Simulation summary

## InGaAlSb3 (Imm2), neutral Al interstitial, under +2% of biaxial strain in the (100) plane ({100} on the underlying tetragonal axes), 30-atom cell
PBEsol results
maximum host-atom displacement Δr<sub>max</sub>: 2.655 Å

## Ti<sub>2</sub>ZrPb<sub>3</sub>O<sub>9</sub> (P4mm, tetragonal), neutral vacancy on the Ti sublattice (site 2 of 2), 30-atom cell
PBE results
maximum host-atom displacement Δr<sub>max</sub>: 0.944 Å

## MoWO6 (P4mm), neutral O vacancy (next to 1 W), 32-atom cell
PBEsol results
maximum host-atom displacement Δr<sub>max</sub>: 0.412 Å

## Cs4WSeO6 (P3), neutral Cs vacancy (site 4 of 4), 36-atom cell
LDA results
maximum host-atom displacement Δr<sub>max</sub>: 0.319 Å

## GaB2As3 (P3m1), neutral Li interstitial, 24-atom cell
PBEsol results
maximum host-atom displacement Δr<sub>max</sub>: 0.119 Å

## zinc-blende AlN, neutral H at an interstitial site, 32-atom cell
PBEsol results
maximum host-atom displacement Δr<sub>max</sub>: 0.145 Å

## NiCoSi<sub>4</sub> (P4/mmm, tetragonal), neutral C at an interstitial site, 24-atom cell
PBEsol results
maximum host-atom displacement Δr<sub>max</sub>: 0.298 Å

## NbC (P6<sub>3</sub>/mmc, hexagonal), neutral H at an interstitial site, 36-atom cell
PBE results
maximum host-atom displacement Δr<sub>max</sub>: 0.085 Å

## Hf3ZrO8 (I-42m), neutral O vacancy (4-fold site), 24-atom cell
PBEsol results
maximum host-atom displacement Δr<sub>max</sub>: 0.094 Å

## AgMo<sub>3</sub> (P2/m, monoclinic), neutral N at an interstitial site, 24-atom cell
r2SCAN results
maximum host-atom displacement Δr<sub>max</sub>: 0.205 Å

## GeSi3 (P3m1), neutral Li interstitial, 36-atom cell
PBE results
maximum host-atom displacement Δr<sub>max</sub>: 0.075 Å

## MgCd2Zn3O6 (Cm), neutral O interstitial, 36-atom cell
r2SCAN results
maximum host-atom displacement Δr<sub>max</sub>: 0.810 Å